First-principles data

PBEsol on HSE06 geometries predicts that a defect pair of P incorporated on the Si sublattice and vanadium incorporated on the Si sublattice in 4H-CSi (4H polytype, charge +1, spin 1/2, on the quasi-cubic site of Si and the quasi-cubic site of Si, about C1 symmetry, nucleus: V with 4 C at 1.95 to 2.00 Å, part of the defect and with the most spin) (remark: transition-metal guests' couplings missed their lab check; the orbital term is left out, and may be large) has an A_iso(⁵¹V) of -57.1 MHz and a ⁵¹V anisotropic hyperfine coupling constant b (A∥ = A_iso + 2b) of -72.4 MHz.